DFT results

Within transition-state theory on rev-vdW-DF2//r2SCAN+rVV10, butanethiol adsorbed on amorphous SiO2 surface with 4.1 F atoms per nm² (lateral cell area: 1.45 nm²) (remark: not checked against measurements; one patch of a glass that a learned potential made; the slab has a lower form) is found to have an Arrhenius parameter E_a of molecular desorption at 250 °C of 0.45 eV, a log10 of the rate coefficient for molecular desorption in s⁻¹ at 150 °C of 11.6 and a log10 of the rate coefficient for molecular desorption in s⁻¹ at 250 °C of 12.7.

Bis(ethylcyclopentadienyl)ruthenium adsorbed on a full inhibitor layer of acetic acid (bound by AcOH + OH* → C2H3O2* + H2O; 5.4 per nm²) on amorphous Al2O3 with 7.2 OH/nm² (lateral cell area: 1.11 nm²) was studied in transition-state theory on ωB97M-V//r2SCAN+rVV10 (remark: not checked against measurements; crowded by its periodic images; one patch of a glass that a learned potential made; the reference layer relaxed to a lower form; the slab has a lower form; with estimated vibrations), where its Arrhenius parameter E_a of molecular desorption at 250 °C equals 0.81 eV, its log10 of the rate coefficient for molecular desorption in s⁻¹ at 150 °C equals 8.6, its log10 of the rate coefficient for molecular desorption in s⁻¹ at 250 °C equals 10.5 and its log10 of the rate coefficient for molecular desorption in s⁻¹ at 350 °C equals 11.7.

MoCl5 adsorbed on a full inhibitor layer of 1,2,4-triazole (bound by triazole → C2H3N3*; 2.6 per nm²) on bare molybdenum(110) (lateral cell area: 1.54 nm²) was studied in transition-state theory on rev-vdW-DF2//r2SCAN+rVV10 (remark: not checked against measurements; with estimated vibrations), where its Arrhenius parameter E_a of molecular desorption at 400 °C equals 1.97 eV, its log10 of the rate coefficient for molecular desorption in s⁻¹ at 250 °C equals -1.0, its log10 of the rate coefficient for molecular desorption in s⁻¹ at 400 °C equals 3.3 and its log10 of the rate coefficient for molecular desorption in s⁻¹ at 550 °C equals 6.0.

RuO4 adsorbed on a full inhibitor layer of octylphosphonic acid (bound by OctPO3H2 + NH2* → PC8H18O3* + NH3; 4.3 per nm²), less one molecule per cell, on amorphous Si3N4 surface with 4.3 NH2 nm⁻² and 4.3 NH nm⁻² (lateral cell area: 1.16 nm²) was studied in transition-state theory on HSE06-D3(BJ)//r2SCAN+rVV10 (remark: not checked against measurements; one patch of a glass that a learned potential made; the reference layer relaxed to a lower form; the slab has a lower form; with estimated vibrations), where its Arrhenius parameter E_a of molecular desorption at 250 °C equals 0.26 eV, its log10 of the rate coefficient for molecular desorption in s⁻¹ at 150 °C equals 12.3 and its log10 of the rate coefficient for molecular desorption in s⁻¹ at 250 °C equals 12.9.

Within transition-state theory on r2SCAN+rVV10, MoCl5 adsorbed on a full inhibitor layer of trichloro(propyl)silane (bound by Si(nPr)Cl3 → SiC3H7* + 3 Cl*; 1.3 per nm²) on bare tungsten(110) (lateral cell area: 1.48 nm²) (remark: not checked against measurements; the inhibitors move aside, over an unknown barrier; with estimated vibrations) is found to have an Arrhenius parameter E_a of molecular desorption at 400 °C of 3.51 eV, a log10(A_des / s⁻¹) for molecular desorption at 400 °C of 18.7, a log10 of the rate coefficient for molecular desorption in s⁻¹ at 250 °C of -15.2, a log10 of the rate coefficient for molecular desorption in s⁻¹ at 400 °C of -7.6 and a log10 of the rate coefficient for molecular desorption in s⁻¹ at 550 °C of -2.8.

Within transition-state theory on rev-vdW-DF2//r2SCAN+rVV10, trichloro(propyl)silane adsorbed on bare ruthenium(0001) (lateral cell area: 1.01 nm²) (remark: this method missed its lab check on desorption) is found to have an Arrhenius parameter E_a of molecular desorption at 250 °C of 0.76 eV, a log10 of the rate coefficient for molecular desorption in s⁻¹ at 150 °C of 8.6, a log10 of the rate coefficient for molecular desorption in s⁻¹ at 250 °C of 10.4, a log10 of the rate coefficient for molecular desorption in s⁻¹ at 350 °C of 11.5 and a log10 of the rate coefficient for molecular desorption in s⁻¹ at 450 °C of 12.4.

MoCl5 adsorbed on a full inhibitor layer of butanethiol (bound by BuSH + OH* → C4H9S* + H2O; 3.0 per nm²), less one molecule per cell, on hydroxylated monoclinic ZrO2(-111), with 4.5 bridging OH per nm² (1.33 nm² cell) was studied in transition-state theory on r2SCAN+rVV10 (remark: not checked against measurements; with estimated vibrations), where its Arrhenius parameter E_a of molecular desorption at 400 °C equals 2.17 eV, its log10(A_des / s⁻¹) for molecular desorption at 400 °C equals 17.8, its log10 of the rate coefficient for molecular desorption in s⁻¹ at 250 °C equals -3.1, its log10 of the rate coefficient for molecular desorption in s⁻¹ at 400 °C equals 1.5 and its log10 of the rate coefficient for molecular desorption in s⁻¹ at 550 °C equals 4.5.

RuO4 adsorbed on a full inhibitor layer of methanethiol (bound by MeSH → CH3S* + ½ H2; 6.1 per nm²) on bare copper(111) (lateral cell area: 1.48 nm²) was studied in transition-state theory on optB88-vdW//r2SCAN+rVV10 (remark: not checked against measurements; the adsorbed precursor is ionized, so this holds only at about one per cell; with estimated vibrations), where its Arrhenius parameter E_a of molecular desorption at 250 °C equals 0.83 eV, its log10 of the rate coefficient for molecular desorption in s⁻¹ at 150 °C equals 5.5, its log10 of the rate coefficient for molecular desorption in s⁻¹ at 250 °C equals 7.4 and its log10 of the rate coefficient for molecular desorption in s⁻¹ at 350 °C equals 8.7.

Within transition-state theory on r2SCAN+rVV10, (dimethylamino)trimethylsilane adsorbed on bare platinum(111) (lateral cell area: 1.07 nm²) (remark: its electronic state is in doubt) is found to have an Arrhenius parameter E_a of molecular desorption at 250 °C of 1.48 eV, a log10(A_des / s⁻¹) for molecular desorption at 250 °C of 18.6, a log10 of the rate coefficient for molecular desorption in s⁻¹ at 150 °C of 1.0, a log10 of the rate coefficient for molecular desorption in s⁻¹ at 250 °C of 4.4, a log10 of the rate coefficient for molecular desorption in s⁻¹ at 350 °C of 6.6 and a log10 of the rate coefficient for molecular desorption in s⁻¹ at 450 °C of 8.3.

Within transition-state theory on optB88-vdW//r2SCAN+rVV10, MoCl5 adsorbed on a full inhibitor layer of aniline (bound by aniline → C6H6N* + H*; 1.7 per nm²), less one molecule per cell, on clean amorphous HfO2 (lateral cell area: 1.19 nm²) (remark: not checked against measurements; one patch of a glass that a learned potential made; the reference layer relaxed to a lower form; with estimated vibrations) is found to have an Arrhenius parameter E_a of molecular desorption at 400 °C of 2.69 eV, a log10 of the rate coefficient for molecular desorption in s⁻¹ at 250 °C of -9.2, a log10 of the rate coefficient for molecular desorption in s⁻¹ at 400 °C of -3.4 and a log10 of the rate coefficient for molecular desorption in s⁻¹ at 550 °C of 0.3.

Within transition-state theory on rev-vdW-DF2//r2SCAN+rVV10, trimethoxy(propyl)silane adsorbed on Cu2O(100) with 5.6 bridging OH per 100 Å² (model for the native oxide on copper) (lateral cell area: 1.43 nm²) (remark: not checked against measurements) is found to have an Arrhenius parameter E_a of molecular desorption at 250 °C of 0.82 eV, a log10 of the rate coefficient for molecular desorption in s⁻¹ at 150 °C of 9.6, a log10 of the rate coefficient for molecular desorption in s⁻¹ at 250 °C of 11.5 and a log10 of the rate coefficient for molecular desorption in s⁻¹ at 350 °C of 12.8.

Within transition-state theory on ωB97M-V//r2SCAN+rVV10, butylphosphonic acid adsorbed on amorphous WO3 with 4.1 × 10¹⁴ OH/cm² (model of W native oxide) (lateral cell area: 1.46 nm²) (remark: not checked against measurements; one patch of a glass that a learned potential made) is found to have an Arrhenius parameter E_a of molecular desorption at 250 °C of 1.56 eV, a log10 of the rate coefficient for molecular desorption in s⁻¹ at 150 °C of 1.3, a log10 of the rate coefficient for molecular desorption in s⁻¹ at 250 °C of 4.9, a log10 of the rate coefficient for molecular desorption in s⁻¹ at 350 °C of 7.3 and a log10 of the rate coefficient for molecular desorption in s⁻¹ at 450 °C of 9.0.

Tricarbonyl(1,3-cyclohexadiene)ruthenium adsorbed on a full inhibitor layer of bis(dimethylamino)dimethylsilane (bound by SiMe2(NMe2)2 → SiC4H12N* + C2H6N*; 1.1 per nm²), less one molecule per cell, on clean TiN(100) (lateral cell area: 1.78 nm²) was studied in transition-state theory on rev-vdW-DF2//r2SCAN+rVV10 (remark: not checked against measurements; with estimated vibrations), where its Arrhenius parameter E_a of molecular desorption at 250 °C equals 0.85 eV, its log10 of the rate coefficient for molecular desorption in s⁻¹ at 150 °C equals 9.1, its log10 of the rate coefficient for molecular desorption in s⁻¹ at 250 °C equals 11.0 and its log10 of the rate coefficient for molecular desorption in s⁻¹ at 350 °C equals 12.3.

Tetrakis(dimethylamido)hafnium adsorbed on a full inhibitor layer of bis(dimethylamino)dimethylsilane (bound by SiMe2(NMe2)2 + H* → SiC4H12N* + C2H7N; 3.1 per nm²), less one molecule per cell, on amorphous Ta2O5 with 4.7 OH/nm² (lateral cell area: 1.27 nm²) was studied in transition-state theory on HSE06-D3(BJ)//r2SCAN+rVV10 (remark: not checked against measurements; one patch of a glass that a learned potential made; the slab has a lower form; with estimated vibrations), where its Arrhenius parameter E_a of molecular desorption at 250 °C equals 0.84 eV, its log10 of the rate coefficient for molecular desorption in s⁻¹ at 150 °C equals 9.0, its log10 of the rate coefficient for molecular desorption in s⁻¹ at 250 °C equals 11.0 and its log10 of the rate coefficient for molecular desorption in s⁻¹ at 350 °C equals 12.2.